With DFT-r2SCAN, we obtain for monoclinic YNbO4 (C2/m) a mean distance from the Y site to its 6 nearest neighbours of 2.263 Å.

Calculations on YAlN2 (P2/m) with DFT-PBEsol yield a mean distance from the Y site to its 6 nearest neighbours of 2.338 Å.

Calculations on Na3YP2O8 (C2/m) with DFT-r2SCAN yield a mean distance from the Y site to its 6 nearest neighbours of 2.270 Å.

Calculations on monoclinic Ba2Ag5YSe5S (Cm) with DFT-r2SCAN yield a mean distance from the Y site to its 6 nearest neighbours of 2.884 Å.